Simulation summary

At the DFT-r2SCAN level, Ia-3 In2O3 with 4.8×10²⁰ Se atoms/cm³ occupying 1.04% of the O positions (periodic neutral impurities, r2SCAN lattice of the undoped host, spin-orbit coupling neglected) (remark: not checked against measurements) shows a calculated average energy of the Se p in-gap band measured from the valence-band maximum of 0.67 eV, a calculated Se p gap-state band bottom, measured from the valence-band maximum of 0.65 eV, a calculated top of the in-gap Se p band, measured from the valence band maximum of 0.68 eV, a filling fraction of the gap level with Se p character of 100 % and a share on Se of the Se p level in the gap of 29 %.